DFT results

1. Al₃SbP₂ in Cc, neutral vacant Sb site (Va_{Sb}), 36-atom host supercell, chemical potentials taken from the elemental phases: LDA (remark: doubtful: it includes the strain energy of another functional's geometry) energy of formation 3.72 eV
2. WMoS₄ (tungsten molybdenum sulfide) in Pm, neutral antisite W on the Mo sublattice (W_{Mo}), 36-atom host supercell, chemical potentials taken from the elemental phases: LDA (remark: doubtful: it includes the strain energy of another functional's geometry) energy of formation 0.19 eV
3. Hf3TiO8 in I-42m, neutral Hf vacancy (4-fold site), 24-atom cell, from the pure elements: SCAN (remark: doubtful: it includes the strain energy of another functional's geometry) energy of formation 18.57 eV
4. MgCd₂O₃ (magnesium cadmium oxide) in P3̄m1, neutral vacant Mg site (Va_{Mg}), 24-atom host supercell, chemical potentials taken from the elemental phases: PBE energy of formation 7.21 eV
5. Na₃CuO₂ (sodium copper oxide) in Ibam, neutral vacant Na site (Va_{Na}) (11-fold site), 24-atom host supercell, chemical potentials taken from the elemental phases: PET-OMat-S (machine-learned potential) energy of formation 1.31 eV
6. Sn₂SSe₃ in P1̄, neutral vacant Se site (Va_{Se}) (site 2 of 3), 24-atom host supercell, chemical potentials taken from the elemental phases: PBE+D3(BJ) energy of formation 1.39 eV
7. SiGe in P1, neutral Ge vacancy (site 3 of 4), 32-atom cell, Ge-rich: PBEsol energy of formation 2.86 eV
8. Hf₃TiN₄ (hafnium titanium nitride) in Pmm2, neutral vacant Hf site (Va_{Hf}) (site 1 of 3), 32-atom host supercell, chemical potentials taken from the elemental phases: LDA (remark: doubtful: it includes the strain energy of another functional's geometry) energy of formation 5.02 eV
9. InGaAlAs3 in P3m1, neutral Al vacancy, 24-atom cell, from the pure elements: PET-OMat-S (machine-learned potential) energy of formation 3.43 eV
10. Cs2SnBrI5 in I4mm, neutral Cs vacancy, 36-atom cell, from the pure elements: r²SCAN+rVV10 (remark: doubtful: it includes the strain energy of another functional's geometry) energy of formation 4.98 eV
11. δ-TiH₂, neutral C at an interstitial site (Cᵢ), Ti-rich limit, 48-atom supercell: SevenNet-l3i5 (machine-learned potential) energy of formation 1.46 eV
12. Zr4CrN5 in Immm, neutral Zr vacancy (site 1 of 2), 30-atom cell, from the pure elements: LDA (remark: doubtful: it includes the strain energy of another functional's geometry) energy of formation 3.96 eV
13. Hf₂Ti₄C₃N₃ in P1, neutral antisite Ti on the Hf sublattice (Ti_{Hf}) (next to 4 C and 2 N), 24-atom host supercell, chemical potentials taken from the elemental phases: PBEsol energy of formation -0.01 eV
14. HgZnGa₄S₈ (mercury zinc gallium sulfide) in P1, neutral vacant S site (Va_{S}) (site 2 of 4), 28-atom host supercell, chemical potentials taken from the elemental phases: SCAN (remark: doubtful: it includes the strain energy of another functional's geometry) energy of formation 3.10 eV
15. HfTi₃N₄ (hafnium titanium nitride) in Pm3̄m, neutral O at an interstitial site (Oᵢ), 32-atom host supercell, chemical potentials taken from the elemental phases: LAK (remark: doubtful: it includes the strain energy of another functional's geometry) energy of formation 1.26 eV
16. AlBN₂ in R3m, neutral vacant N site (Va_{N}) (next to 1 B), 28-atom host supercell, chemical potentials taken from the elemental phases: LDA (remark: doubtful: it includes the strain energy of another functional's geometry) energy of formation 5.08 eV
17. HfSTe in P3m1, neutral Hf vacancy, 27-atom cell, from the pure elements: PBE (remark: doubtful: it includes the strain energy of another functional's geometry) energy of formation 4.26 eV
18. smithsonite (ZnCO3) in R-3c, neutral Zn vacancy, 40-atom cell, from the pure elements: PET-OMat-S+D3(BJ) (machine-learned potential) energy of formation 5.41 eV
19. ε-InSe, neutral In self-interstitial (Inᵢ), biaxially strained by +2% in the (0001) plane, supercell of 32 atoms, selenium-rich: MACE-MPA-0+D3(BJ) (machine-learned potential) energy of formation 1.51 eV
20. Sc₂ZrAs₂Se₂ in Pmmm, neutral Se self-interstitial (Seᵢ), 28-atom host supercell, chemical potentials taken from the elemental phases: LDA energy of formation -0.08 eV
21. rock salt ScN, neutral O at an interstitial site (Oᵢ), N-rich limit, 32-atom supercell: PBE energy of formation 1.34 eV
22. GeSi₂N₄ in P2₁/m, neutral vacant N site (Va_{N}) (site 2 of 4), 28-atom host supercell, chemical potentials taken from the elemental phases: SevenNet-l3i5 (machine-learned potential) energy of formation 5.02 eV
23. SnSi₅N₈ in Pm, neutral Sn self-interstitial (Snᵢ), 28-atom host supercell, chemical potentials taken from the elemental phases: r2SCAN energy of formation 4.97 eV
24. In₂GaTe₂Se in P3m1, neutral vacant In site (Va_{In}) (next to 6 Te), 24-atom host supercell, chemical potentials taken from the elemental phases: MACE-MPA-0 (machine-learned potential) energy of formation 0.53 eV